At the DFT (PBEsol) level, a S-for-O substitution (site 1 of 2) in Ir2CuO6 (iridium copper oxide) (space group #136) (1-in-24 replacement) shows a DOS within ~0.4 eV of EF of 0.658 states/eV per atom. At the DFT (PBEsol) level, a neutral Ge-on-V antisite (6-fold site) in V5GaGe2 (space group C2/c) (32-atom cell, from the pure elements) shows an energy of formation of 1.60 eV. According to r2SCAN meta-GGA, the (1 0 0) surface plane of AgCuAl2Se4 (silver copper aluminum selenide) (space group #121) (8.4 Å thick) has a VBM depth below vacuum of 5.69 eV. At the r2SCAN meta-GGA level, the InGa3P3Sb (11-20) surface (space group #156) (4.0 Å thick) shows a calculated Eg^dir of 2.054 eV. According to r²SCAN+SOC, Sb substituting for Ge in GeSi11 (space group C222) (1 in 4) has a calculated widest band gap in the vicinity of the Fermi level of 0.695 eV and a calculated HOMO-LUMO gap of 0.000 eV. According to r²SCAN+SOC, the intermetallic MgAg2Zn (1 1 0) surface (space group #225) (11.3 Å thick) has a work function of 4.31 eV. At the SCAN+rVV10 level, Al4InP2Sb3 (space group #44) shows a calculated band gap of 0.94 eV. According to HSE06 hybrid DFT, Er4Co4BC3 (space group #69) has a DOS within ~0.4 eV of EF of 0.224 states/eV per atom, a spin polarization around the Fermi energy of 24.77 % and a maximum local spin moment of 2.963 μB.